{"compound": "Cs2Ce2PaS6", "space_group": "C2/m", "method": "r2SCAN+rVV10", "net magnetic moment μ [μ_B/atom]": 0.27}
{"compound": "InMgLa₃", "space_group": "C2/m, #12", "method": "r²SCAN", "net magnetic moment μ [μ_B/atom]": 0.00}
{"compound": "Pa₂I₈Cl", "space_group": "C2/m, #12", "method": "r2SCAN+rVV10", "net magnetic moment μ [μ_B/atom]": 0.09}
{"compound": "GaV4Te8", "space_group": "F-43m", "method": "r2SCAN+rVV10", "net magnetic moment μ [μ_B/atom]": 0.54}